r2SCAN+rVV10 run on ordered Sb2Te0.5Se2.5 in Pmn2_1, (031)-oriented surface finished: γ_surf = 0.27 J/m²
r2SCAN+U run on SrCu2O3 in Cmmm, (021) surface finished: γ_surf = 0.98 J/m²
r2SCAN+rVV10 run on PdNiSb2 in P-3m1, (11-20)-oriented surface, no spin finished: γ_surf = 1.12 J/m²
r2SCAN+rVV10 run on Cu2LiPSe4 in I-4, (100)-oriented surface finished: γ_surf = 0.51 J/m²
r2SCAN run on K2HgSiO4 in I-4, (101) surface (remark: perhaps lowered by a distortion) finished: γ_surf = 0.45 J/m²
r2SCAN run on Au3Cu4CaO12 in Im-3, (110)-oriented surface finished: γ_surf = 1.04 J/m²
r2SCAN+rVV10 run on Cs8TlPb8Br23 in Cm, (101) surface finished: γ_surf = 0.22 J/m²
r2SCAN run on Ni7CoSi8 in P-1, (110)-oriented surface, no spin finished: γ_surf = 2.04 J/m²
r2SCAN run on Mg2BaSi2 in I4/mmm, (001)-oriented surface finished: γ_surf = 0.83 J/m²
r2SCAN run on TiHf2O6 in P2_1/c, (011)-oriented surface finished: γ_surf = 1.43 J/m²
r2SCAN+rVV10 run on ordered SnTe0.25S0.75 in R3, (10-11)-oriented surface finished: γ_surf = 0.27 J/m²
r2SCAN+rVV10 run on YCsTe4 in P4/nmm, (112)-oriented surface finished: γ_surf = 0.33 J/m²
r2SCAN run on Hf5Ge3Si in P63/mcm, (10-10) surface finished: γ_surf = 1.74 J/m²
r2SCAN run on AlRu2As in P2_1, (100)-oriented surface finished: γ_surf = 1.57 J/m²
r2SCAN+U+rVV10 run on Mn2Ti2F15 in P21, (102) surface finished: γ_surf = 0.16 J/m²
r2SCAN run on AlW3 in Pm-3n, (221)-oriented surface finished: γ_surf = 3.38 J/m²
r2SCAN+rVV10 run on Sr3Bi2O in Cmcm, (150) surface finished: γ_surf = 0.61 J/m²
r2SCAN run on Sn23Sr7Sb2O32 in P1, (100)-oriented surface finished: γ_surf = 0.34 J/m²
PBEsol run on TiMnMg2N4 in P2/m, (111)-oriented surface finished: γ_surf = 1.21 J/m²
r2SCAN run on AlCu3LiSbO6 in P-6c2, (10-10)-oriented surface (remark: may be polar) finished: γ_surf = 1.10 J/m²
r2SCAN run on MnSi2 in I4/mmm, (110) surface finished: γ_surf = 1.34 J/m²
r2SCAN+rVV10 run on C12As4N12BrF31 in P1, (011)-oriented surface finished: γ_surf = 0.10 J/m²
r2SCAN run on AuTa36Si17C18 in P-6m2, (0001)-oriented surface finished: γ_surf = 2.38 J/m²
r2SCAN run on MgGeV2O8 in P-4, (001)-oriented surface finished: γ_surf = 0.71 J/m²